DFT results

Q: What does r2SCAN+rVV10 give for C16H12F2N2O (P-1)?
A: The nearest neighbours (C–H) is 1.08 Å, the nearest neighbours (C–N) is 1.31 Å, the nearest neighbours (C–O) is 1.35 Å, the nearest neighbours (C–C) is 1.37 Å and the nearest neighbours (C–F) is 1.37 Å.

Task: estimate the r2SCAN+U+rVV10 result for RbKMnCl6 (P312).
Answer: nearest neighbours (Mn–Cl) 2.29 Å, nearest neighbours (K–Cl) 3.05 Å and nearest neighbours (Rb–Cl) 3.26 Å

Q: What does r2SCAN meta-GGA give for Y2Zn2Ga (Cmmm, No. 65)?
A: The nearest neighbours (Zn–Zn) is 2.54 Å, the nearest neighbours (Zn–Ga) is 2.75 Å and the nearest neighbours (Y–Zn) is 3.01 Å.

Task: estimate the r2SCAN meta-GGA result for LaAg3Zn2 (P6/mmm, No. 191).
Answer: nearest neighbours (Ag–Zn) 2.70 Å and nearest neighbours (La–Zn) 3.28 Å

Task: estimate the r2SCAN+rVV10 result for Y5SiTe4 (I4/m, No. 87).
Answer: nearest neighbours (Y–Si) 2.79 Å and nearest neighbours (Y–Te) 3.05 Å

Q: What does r2SCAN meta-GGA give for NaCr2CmO8 (I-4m2, No. 119)?
A: The nearest neighbours (Cr–O) is 1.64 Å, the nearest neighbours (Cm–O) is 2.38 Å and the nearest neighbours (Na–O) is 2.40 Å.

Task: estimate the r2SCAN meta-GGA result for NiIn10S10 (Pbam, No. 55).
Answer: nearest neighbours (In–S) 2.41 Å and nearest neighbours (Ni–In) 2.49 Å

Q: What does r2SCAN meta-GGA give for CsCl-type LaTl (Pm-3m, No. 221)?
A: The nearest neighbours (La–Tl) is 3.44 Å.